| Formula | Space group | Functional | Computed minimum vertical gap between the valence and conduction bands [eV] | Computed electronic band gap E_g with SOC included [eV] | Density [g/cm^3] | Formation energy ΔE_cp relative to the most competing phases [meV per atom] |
|---|---|---|---|---|---|---|
| Ga2Si2O7 | P-1 | HSE06 | 6.01 | 5.75 | 4.19 | 40 |
| AlCdSbTe | #160 | r²SCANh | 1.93 | 1.69 | 5.08 | 20 |